Computed values

At the r2SCAN level, Ti8CN3 (C2/m) shows a cell volume per atom of 13 A^3/atom.

According to r2SCAN, Ga4MgLi (P-3m1) has a cell volume per atom of 18 A^3/atom.